Compound, Space group, System, Functional, Remark, Result
HgPuBr6, C2/m, -, r2SCAN+rVV10, -, magnetisation 0.18 T
Sr2Ag4In3Ga, "P-4m2, No. 115", -, r²SCAN, -, quadrupole coupling size (Ga) 14.0 MHz; highest NQR line (Ga) 6.99 MHz
Nb3SCl7, "P3m1, No. 156", -, r2SCAN+rVV10, -, volume 22 Å³/atom
Hf6IrSn, "R-3, No. 148", 193Ir Mössbauer spectrum, r²SCAN, -, isomer shift against Ir metal (Ir) 1.70 mm/s
LaAsS3, P21/m, -, r²SCAN, elastically unstable, density 4.47 g/cm³
La2Rh4Bi3Sb, P-4m2, -, r²SCAN, -, mean Bader charge (La) 1.58 e; mean Bader charge (Rh) -0.79 e; mean Bader charge (Bi) 0.00 e; mean Bader charge (Sb) -0.01 e
Mn3PtS8, "R-3m, No. 166", -, r2SCAN+rVV10, -, net magnetic moment 0.0 μB/atom
K2CeS3, "C2/m, No. 12", -, r2SCAN+rVV10, -, electron density of states mass 28 m_e; effective density of conduction states at 300 K 3.7e+21 per cm³; distance to the next conduction band 0.00 eV; hole mass 5.2 m_e; hole density of states mass 9.5 m_e; effective density of valence states at 300 K 7.3e+20 per cm³
Fe2IrO6, "P42/mnm, No. 136", -, r2SCAN+U, -, "sizes of spin moments (with spin-orbit coupling, Fe) 3.84 μB; sizes of spin moments (with spin-orbit coupling, Ir) 0.49 μB"
Y2Pd5Ag, "I4/mmm, No. 139", -, r²SCAN, -, states at the Fermi level 0.18 per eV per atom
CoSn(BO3)2, R-3, -, r2SCAN+U, -, electron mass (in the ab plane) 0.73 m_e; electron mass (along c) 1.5 m_e
YMgCo2Ni2, "Imm2, No. 44", -, r²SCAN, -, bulk modulus 122 GPa
KCrZrS4, "Pm, No. 6", -, HSE, -, calculated band gap 2.0 eV
Hg3Tl4S2, C2/m, -, r2SCAN+rVV10, -, interband ε2 (0.5 eV) 1.1; interband ε2 (0.75 eV) 1.7; interband ε2 (1 eV) 5.5; interband ε2 (1.25 eV) 8.9; interband ε2 (1.5 eV) 14; interband ε2 (2 eV) 17
BaCu8P4, I4/m, -, r²SCAN, -, interband ε2 (3 eV) 14; interband ε2 (5 eV) 6.9
Rh3IrPt4, "I4/mmm, No. 139", -, r²SCAN, -, mean interband ε2 from 800 to 2500 nm 59